When P42/mnm MgF2(101) on P63/mmc MoSe2(0001) is calculated with r2SCAN+rVV10, the ideal work of separation is 0.279 J/m², the shortest film–substrate distance is 3.08 Å and the interface dipole (ID) is 0.0379 eV.
We ran r2SCAN+rVV10 with HSE06 band edges on InP(100) [F-43m] on top of SnO(001) [P4/nmm] and found that its valence band offset ΔE_v (positive if lower in the substrate) is -0.767 eV and its conduction band offset ΔE_c (positive if lower in the substrate) is 0.373 eV.
When R-3m LiPb(10-11) on Fm-3m LiF(100) is calculated with r2SCAN+rVV10 (remark: this method failed a lab check: work of separation), the ideal work of separation is 0.248 J/m².
When P63/mmc C(0001) on P63/mmc NiSb(10-10) is calculated with r2SCAN+rVV10, the ideal work of separation is 0.304 J/m², the shortest film–substrate distance is 3.54 Å and the contact potential is -0.425 eV.
We ran r2SCAN+rVV10 on Fm-3m Al(100) on P6/mmm TaB2(10-11) and found that its ideal work of separation is 2.40 J/m², its shortest film–substrate distance is 2.16 Å and its contact potential is -0.00972 eV.
When a film of BaCO3(001) [Pnma] on AgScO2(0001) [R-3m] is calculated with r2SCAN+rVV10, the ideal work of separation is 1.27 J/m², the shortest film–substrate distance is 2.10 Å and the interface dipole (ID) is -0.301 eV.
We ran r2SCAN+rVV10 with HSE06 band edges on HfS2 on WTe2 (remark: unreliable, as it has next to no gap) and found that its conduction band offset ΔE_c (positive if lower in the bottom layer) is -1.15 eV.
We ran r2SCAN+rVV10 on Ba3ThN2Br (R3m) (remark: the crystal is unstable) and found that its energy released on reaction with solid magnesium is 0.65 eV per Mg atom.
When the Al(111) [Fm-3m]/B(10-11) [R-3m] interface, fit 3 is calculated with r2SCAN+rVV10 with HSE06 band edges (remark: this method failed a lab check: a barrier's change between two metals on one substrate), the E_c − E_F at the interface is 1.36 eV and the E_F − E_v at the interface is 0.691 eV.
When In2Se3-oct on PtSe2 is calculated with r2SCAN+rVV10, the interlayer adhesion energy is 14.0 meV Å⁻², the interlayer spacing is 3.44 Å and the interfacial dipole shift is 0.0973 eV.
We ran r2SCAN+rVV10 with HSE06 band edges on single-layer WSSe (S side down) contacted by IrO2(110) (remark: this method failed a lab check: a barrier's change between two contacts, against spectra) and found that its E_c − E_F at the interface is 1.26 eV and its E_F − E_v at the interface is 0.673 eV.
We ran r2SCAN+rVV10 on P63/mmc Ru(10-11) on P42/nmc ZrO2(001), fit 2 (remark: this method failed a lab check: work of separation) and found that its ideal work of separation is 1.76 J/m².